First-principles data

Within DFT-PBE, cubic Nb$_{5}$Ti$_{3}$ (space group Im$\bar{3}$m) is found to have a bulk modulus of 144 GPa. When Si (Fd-3m) is measured, the smallest direct gap is 3.4 eV (298 K, at Γ). Within DFT-HSE06, diamond cubic Si (space group Fd-3m) is found to have a computed least direct gap of 3.31 eV.